Calculated properties

Within HSE06+D3(BJ), an O dangling bond (backed by three Hf) with Cl in place of the O near the interface of amorphous HfO2 on monolayer WS2 (1.5 angstroms inside the HfO2 (amorphous) from interface 2) (remark: one site in one model; not checked against measurements) is found to have a passivation reaction energy (negative if exothermic) exchanging atoms with Cl2 molecules and O2 molecules (Fermi level at mid-gap of monolayer WS2) of -0.11 eV.